DFT results

| Formula | Symmetry | Functional | Result |
|---|---|---|---|
| LiIrSi | Pnma | DFT-r2SCAN | formation energy from the elements -0.7 eV per atom |
| Li₂ZrV₂O₅ | #12 | DFT-r2SCAN | cell volume per atom 10 A^3/atom |
| Cs3CuS2 | R-3c | DFT-HSE06 | theoretical energy gap 3.0 eV |
| MnCl3 | Fddd | r2SCAN+U | cell volume per atom 24 A^3/atom |